First-principles data

HISS predicts that a Si vacancy defect in sinoite (disilicon dinitride oxide) (total magnetization (μB): 0 for q = -2, 1 for q = -3, metastable minimum for q = -3) (remark: this method missed its lab check) has a (2-/3-) triple acceptor level above the valence band of 4.45 eV and a (2-/3-) triple acceptor level below the conduction band of 2.98 eV.
B2GP-PLYP-D3(BJ)//ωB97X-D3(BJ) gives the electron-induced dipolar dissociation of gaseous SbO(OH)2 into O⁻ and Sb(OH)2⁺ (remark: not checked against measurements) a 0 K thermochemical limit for the reaction of 9.13 eV.
ωB97M-V//ωB97X-D3(BJ) predicts that dissociative ionization of gaseous TaHCl2 into TaHCl + Cl⁺ + 2 e⁻ by electron impact (remark: not checked against measurements; a ground state's spin is unsure) has a 0 K thermochemical limit for the reaction of 18.29 eV.
scalar-relativistic PBE0 predicts that an isolated neutral Mn–La atom pair (lowest-energy electronic solution found, vs. two non-interacting atoms) (remark: not checked against measurements) has an interaction potential at an internuclear distance of 0.3 Å of 8661.4 eV, an interaction potential at an internuclear distance of 0.35 Å of 5833.1 eV, an interaction potential at an internuclear distance of 0.4 Å of 4086.3 eV, an interaction potential at an internuclear distance of 0.45 Å of 2905.9 eV, an interaction potential at an internuclear distance of 0.5 Å of 2070.0 eV and an interaction potential at an internuclear distance of 0.6 Å of 1112.6 eV.
PBEsol on r2SCAN geometries gives Rh substituting for Ta in amorphous Ta2N (mean of the per-site values) (remark: not checked against measurements; a learned potential made the glass; only 2 sites gave a value; sites were chosen for an easy hop of the host's atom) a hopping barrier to a neighbouring vacant Ta site of 0.57 eV.
DD-r2SCAN predicts that a Hf substitutional on Sn in rutile tin dioxide (space group No. 136) (lowest formation energy configuration for each q) (remark: not checked against measurements) has a P_min (q = 0), lowest principal value of the elastic dipole tensor Pij (P > 0 for expansion) of 2.3 eV, a median of the three elastic dipole tensor eigenvalues for the defect with charge 0 (positive when the crystal tends to expand) of 3.7 eV and an elastic dipole tensor, max. principal value (q = 0, > 0 for expansion) of 3.7 eV.
optB88-vdW//rev-vdW-DF2 predicts that the reaction CHC* → CH* + C* on Si-terminated TiSi(210) (axes b < c < a) (remark: the same calculation in rev-vdW-DF2 missed its lab check; the surface itself rearranges) has an intrinsic activation energy of the surface step, from the adsorbed reactant of 0.99 eV.
scalar-relativistic PBE0 gives an isolated neutral N–Mo atom pair (lowest state found, impact parameter b = 0, vs. Ecm) (remark: not checked against measurements) a distance of closest approach r0 at E = 1000 eV of 0.4193 Å and a distance of closest approach r0 at E = 3000 eV of 0.272 Å.
r2SCAN+rVV10 predicts that an N atom (in C3H10AlN; bonded to 3 C and Al) of reacted AlH3(NMe3) (split into C3H11AlN (on Ni and Si) and H (on Si)) on clean NiSi(010) (Pnma setting, b the shortest axis) (areal coverage of 0.89 per square nanometer) (remark: the thin slab distorts; the surface is metastable, as it has a lower form; other products may be lower) has a N–C bond length of 1.48 Å, a N–Al bond length of 2.06 Å and a z coordinate relative to the highest non-hydrogen atom of the slab without adsorbate of 3.2 Å.
LDA on r2SCAN+rVV10 geometries gives a free-standing (101) film of 5 cation layers cut from tetragonal (P42/nmc) HfO2 (indexed on a 3.6 × 3.6 × 5.2 Å cell, with 2 × (O replaced by NH) on each face per 45 Å² cell) (remark: not checked against measurements; it may have no barrier to the lower form; sensitive to the arrangement of H; only metastable) an unsigned vacuum potential jump ΔV_vac between opposite faces of 0.00 eV.
r2SCAN ΔSCF gives a Bi substitutional on Ga in monoclinic gallium oxide (charge +2, on the Ga site with 6 O at 1.94 to 2.07 Å, atom: O with 3 Ga at 1.92 to 2.16 Å and 1 Bi at 2.14 Å, 2.1 Å from the defect) (remark: such values missed their lab check) an O 1s core-level shift relative to the same site in the perfect crystal of 1.15 eV, an O 1s binding energy minus its site-averaged value in the defect-free lattice of 1.25 eV, an O 1s BE shift due to initial-state effects, relative to the same lattice site in the pristine bulk of 1.52 eV and a final-state relaxation contribution to the O 1s BE shift from the perfect-lattice value at the same site of -0.37 eV.
PBEsol predicts that charge-compensated Be-doped tetragonal HfO2 (P42/nmc) with Be on 3.12% of cation sites and vacancies on 1.56% of O sites (in-plane lattice fixed to the polar phase's (111) plane at +2% biaxial strain, most stable orientation of this phase, one Hf31BeO63 special quasirandom structure) (remark: not checked against measurements; the tetragonal cell is distorted, and is tetragonal only on average) has a min(apc, bpc, cpc) of 5.053 Å, an intermediate pseudocubic lattice constant of 5.107 Å and a longest pseudocubic lattice constant of 5.175 Å.
PBEsol gives layered hexagonal (held flat) AlN with Ca on 8.33% of the cation sites and Ge on 8.33% of the cation sites (stress-free, one quasi-random Al40Ca4Ge4N48 cell) (remark: the same calculation in HSE06 missed its lab check) a theoretical bandgap (counting any defect levels) of 2.2 eV.
r2SCAN-D4//ωB97X-D3(BJ) predicts that an intermediate of the gas-phase silylation Pt(MeCp)(CH3)3 + SiH2Cl2 → Pt(SiHCl2)(MeCp)(CH3)2 + CH4 (singlet, whose only reacting bonds are the old Pt-C and the new Pt-Si) (remark: not checked against measurements) has a relative enthalpy at 298 K (vs. separated reactants) of 76.1 kJ mol⁻¹.
RPBE on rescaled rev-vdW-DF2 geometries gives In in place of one Ni atom in the top plane of the Ni-terminated δ-Ni2Si(100) surface (axes b < a < c, In relaxes off the site) (remark: the same calculation in rev-vdW-DF2 missed its lab check on pure metals) a segregation energy E_seg with respect to the same type of site at a depth of 4.4 Å (negative if this site is favoured) of -2.77 eV.
harmonic transition-state theory on optB88-vdW//rev-vdW-DF2 gives CH3CH(CH3)NCHCH3* → CH3CH(CH3)NCCH3* + H* on the Si-terminated CoSi2(111) surface (remark: the same calculation in rev-vdW-DF2 missed its lab check on barriers; the barrier may be too low, as DFT didn't follow the whole path) a log10 k_fwd (s⁻¹) at 200 °C of 8.3, a log10 k_fwd (s⁻¹) at 300 °C of 9.3, a log10 k_fwd (s⁻¹) at 400 °C of 9.9, a log10 kb (s⁻¹ per site, unit coverages) at 300 °C of 4.6 and a log10 of the probability of reaction per surface impingement from the gas at 300 °C of -0.1.
CCSD(T)//ωB97X-D3(BJ) predicts that e + ZnI2 → I + ZnI+ + 2e (dissociative ionization, gas phase) (remark: not checked against measurements) has a 0 K thermochemical limit for the reaction of 11.47 eV.
one-shot HSE06 on r2SCAN+rVV10 orbitals and geometries gives an m-ZrO2 (-111) slab in vacuum (P21/c, 5 cation layers) (biaxial strain ε = +1.5%, bare surfaces) (remark: not checked against measurements; the k-mesh can miss a band edge) an EA (bulk band edge, mean of both faces) of 2.46 eV.
PBE0-D3(BJ)//ωB97X-D3(BJ) predicts that the gas-phase dissociative electron attachment e⁻ + Sn(iPr)(NMe2)2 → Sn(NMe2)2⁻ + iPr (remark: not checked against measurements) has a 0 K thermochemical limit for the reaction of 0.13 eV.
optB88-vdW//r2SCAN+rVV10 predicts that the reaction PCl3 → PCl2* + Cl* on H-passivated Ge(100)-2×1 with each dimer atom bonded to one H (1.28 nm² supercell) (remark: not checked against measurements; other bonds change too) has a reaction energy from the separated reactants to the adsorbed products of -0.11 eV.
harmonic transition-state theory on optB88-vdW//rev-vdW-DF2 gives the reaction AlFI2* → AlI2* + F* on Al/Co-terminated CoAl(110) (remark: the same calculation in rev-vdW-DF2 missed its lab check on barriers; a bond is so stretched that an adsorbate may be little more than its pieces; the barrier may be too low, as DFT didn't follow the whole path) a log10 kb (s⁻¹ per site, unit coverages) at 300 °C of 6.5.
detailed balance with unit sticking on optB88-vdW//rev-vdW-DF2 gives Mo((CH3)3CN)2(N(CH3)2)2 adsorbed on Mo/Si-terminated tetragonal MoSi2(110) (remark: the same calculation in rev-vdW-DF2 missed its lab check on binding energies) a log₁₀ of the desorption rate coefficient in s⁻¹ at 200 °C of -10.4, a log₁₀ of the desorption rate coefficient in s⁻¹ at 300 °C of -4.4 and a log₁₀ of the desorption rate coefficient in s⁻¹ at 400 °C of -0.1.
RPBE//r2SCAN+rVV10 gives the reaction Ni(NMe2)* + Cl* → Ni vacancy + NiCl(NMe2)(g) at a top Ni atom (originally bonded to 5 Cl) on NiCl2(10-14) (1.44 nm² surface cell) (remark: not checked against measurements) an energy required for desorption of the etch product of 1.09 eV.
rev-vdW-DF2//r2SCAN+rVV10 gives MoCl5 adsorbed on a full inhibitor layer of aniline (bound by aniline → C6H6N* + ½ H2; 4.5 per nm²), less one molecule per cell, on bare TiN(100) surface (1.78 nm² supercell) (remark: not checked against measurements; the adsorbed precursor is ionized, so this holds only at about one per cell) a ΔE_ads for the molecularly adsorbed state (negative = stable) of -1.14 eV.